First-principles data

formula & space group & method & refractive index n (λ → ∞) & high-frequency dielectric constant & refractive index at a wavelength of 589 nm & Δn (long-wavelength limit) & birefringence Δn at 589 nm & V$_{d}$ \\
\hline
orthorhombic RbSr$_{2}$SbO$_{5}$ & Immm & r²SCAN shifted to the HSE06 gap & 1.80 & 3.25 & 1.83 & 0.042 & 0.043 & 42 \\